LiBiCl2Br2 [Cmmm], sheet, 1 layer by r²SCAN+rVV10 => cleavage energy E$_{cl}$ 0.23 J m-2